Simulation summary

[PBEsol] ZnSeF in C2, (100) surface, 13.6 Å film: ionization potential (IP) = 5.77 eV
[HSEsol] ZrTeS₄, Nb-on-Te substitution in a sheet, site fraction 1/6 (remark: doubtful): ionization potential (IP) = 6.00 eV
[HSE06@PBE] ordered Sb₂Se₀.₅Te₂.₅, neutral missing Te atom (site 2 of 3) in a sheet, cell size N_atoms = 20 (remark: doubtful): ionization potential (IP) = 4.63 eV
[HSE06] ordered Hg₀.₅Zn₀.₅S₀.₇₅Te₀.₂₅(112̄0) slab in P3m1, 8.1 Å thick layer: ionization potential (IP) = 5.78 eV